DFT results

r2SCAN+rVV10 gives barium trisulfide (BaS3) (Aea2) a nearest neighbours (S–S) of 2.08 Å and a nearest neighbours (Ba–S) of 3.12 Å.